O-vacancy defect near the interface of an amorphous SiO2 film on amorphous InGaZnO4 (model #2), 3.2 Å into the amorphous InGaZnO4 from interface 1 / DFT-r2SCAN (remark: one site in one model; a metastable level in HSE06; the glass itself may hold the carrier; the same calculation in HSE06 missed its lab check) / thermodynamic transition level ε(+1/0) relative to the valence band maximum of amorphous InGaZnO4 1.12 eV